crystal  space group  case  method  remark  result
amorphous InGaZnO4  -  In atom (bonded to 5 O; 3.31 Å from the defect) at an O vacancy holding two H (charge +2; as one H on metal and a hydroxyl; the missing O was bonded to 1 Ga and 3 Zn; nearest metals Zn at 1.8 Å, Zn at 1.9 Å, Zn at 2.7 Å, Ga at 3.1 Å and In at 3.4 Å)  HSE06 on r²SCAN geometries  such values missed their lab check, which had only other elements; a learned potential made the glass; the sign means little, as η is near 1  quadrupole coupling C_Q of ¹¹⁵In 101 MHz
aqueous Si-O scission with H2PO4⁻ as the etching species (Si(OSiH3)F2-OSiH3 cluster for SiO2)  -  3 further explicit waters, etchant at 1 mol/L, an alternative to the lowest path found, associative path  ωB97M-V/C-PCM//B3LYP-D4  this method missed its lab check  Gibbs energy barrier at 25 °C (largest rise from the reactants or any minimum reached first) 41.8 kJ/mol
scandium trialuminide (Al3Sc)  Pm-3m  F_i, most stable site, F taken from F2 gas  PBEsol on rescaled r²SCAN geometries  not checked against measurements  solution energy (without zero-point energy) -1.90 eV; solution energy (with zero-point energy from r2SCAN) -1.88 eV
MgCl2 (10-14) surface  -  reaction Mg* + 2 Cl* + N2H4(g) → Mg vacancy + MgCl2(N2H4)(g) at a top Mg atom (originally bonded to 5 Cl), 1.56 nm² cell  HSE06-D3(BJ)//r²SCAN+rVV10  not checked against measurements  overall reaction energy per atom removed 2.12 eV
NH adsorbate on a tetragonal MoSi2(112) slab with Si termination and a pre-existing N adlayer of 9.7 atoms nm⁻²  -  1.24 nm² cell  rev-vdW-DF2  this method missed its lab check on clean surfaces; the surface itself rearranges; the layer has a lower arrangement that the search missed; may include a further rebuilding of the surface  formation energy (against NH3(g) and H2(g)) -1.24 eV; change in adsorption energy from the clean surface (positive if weaker) -0.64 eV
H-for-Se substitution in a freestanding 1T-phase SnSe2 monolayer  -  -  r²SCAN+rVV10  a shallow level, mostly set by the cell's size; depends on the cell's size; such values missed their lab check  transition level above valence band (+1/0) 0.79 eV; transition level below conduction band (+1/0) 0.32 eV; transition level relative to the vacuum level (+1/0) -5.55 eV
β-Si3N4(0001) surface with 6.0 NH2 and 6.0 NH groups per nm²  -  N atom (in C3H9AlNO; bonded to 2 H and Al) of the adsorbed product of the step N-AlMe(OiPr)* + NH3 → N-Al(NH2)(OiPr)* + CH4 (earlier: AlMe2(OiPr) monomer binds at N-H and loses Me as CH4), coverage 0.67 per nm²  HSE06 ΔSCF on r²SCAN+rVV10 geometries  not checked against measurements; the product may have lower forms  core-level N 1s binding-energy shift (relative to N bonded to 3 H in gaseous NH3) -4.04 eV
In4AsP3  P-43m  interstitial W, an ordered alloy  r²SCAN+rVV10 with HSE06 band edges  a lower state may be missing; spin-orbit coupling matters here, and is left out; less sure for a partly filled d or f shell; a charge may not be stable; an unsure finite-size correction  transition level above valence band (+4/+3) 0.17 eV; transition level below conduction band (+4/+3) 0.98 eV
WCl6 on amorphous SiO2 with 4.1 OH/nm²  -  coverage 0.69 per nm², intact  HSE06-D3//r²SCAN+rVV10  the same calculation in r2SCAN+rVV10 missed its lab check; one small patch, and a learned potential made the glass; the surface is metastable, as it has a lower form  adsorption energy (negative if bound) -1.03 eV
isolated H⁰–Cs⁰ atom pair  -  lowest electronic state found  scalar-relativistic r²SCAN  -  highest occupied orbital energy (0.6 Å apart) -2.83 eV; highest occupied orbital energy (0.7 Å apart) -2.68 eV; highest occupied orbital energy (0.8 Å apart) -2.60 eV; highest occupied orbital energy (0.9 Å apart) -2.64 eV; highest occupied orbital energy (1 Å apart) -2.65 eV; highest occupied orbital energy (1.1 Å apart) -2.58 eV
polar orthorhombic (Pca21) ZrO2 with Sc on 6.25% of the cation sites and V on 6.25% of the cation sites  -  stress-free, one quasi-random Zr28Sc2V2O64 cell  r²SCAN+rVV10  -  mean Born effective charge of Sc 4.14 e; mean Born effective charge of Zr 5.41 e; mean Born effective charge of V 5.71 e; mean Born effective charge of O -2.68 e
gas-phase ligand exchange Cu(iPr-amd) + Al(CH3)2Cl → CuCl + Al(iPr-amd)(CH3)2  -  iPr-amd: N,N'-diisopropylacetamidinate  r²SCAN-D4//ωB97X-D3(BJ)  not checked against measurements  transition-state enthalpy at 298 K (relative to the separated reactants, singlet path, step 2 of 2) -236.0 kJ/mol